DFT (r2SCAN) run on Pb₂TiO₄ (space group P4₂/mbc, tetragonal) finished: ΔEf = -2.16 eV atom⁻¹
DFT (r2SCAN) run on TlBiGe₂O₆ (space group P1̄, triclinic) finished: modulus of rigidity = 18 GPa, Young's modulus (Y) = 46 GPa
DFT (r2SCAN) run on HfB₂O₅ (space group P3₁21, trigonal) finished: ΔEf = -2.91 eV atom⁻¹
DFT (r2SCAN) run on BSb (boron antimonide) (space group F4̄3m, cubic) finished: ΔEf = 0.30 eV atom⁻¹